{"compound": "Ca5Ag", "space_group": "P4/mmm", "system": "(101) surface, 11.0 Å film", "method": "HISS+SOC", "remark": "doubtful: it includes the strain energy of another functional's geometry", "surface energy [J/m²]": 0.60}